Within r2SCAN, an O atom (bonded to 1 In, 1 Ga and 1 Zn; 3.56 Å from the defect) at an O vacancy (charge 0; the missing O was bonded to 2 In, 1 Ga and 1 Zn; nearest metals Ga at 1.5 Å, Zn at 2.2 Å, In at 2.3 Å, In at 2.8 Å and Ga at 3.3 Å) in melt-quenched amorphous InGaZnO4 (quench rate 270 K/ps) (remark: such values missed their lab check; a learned potential made the glass) is found to have a ¹⁷O quadrupole coupling constant (C_Q) of 5.04 MHz and an EFG asymmetry parameter η of 0.32.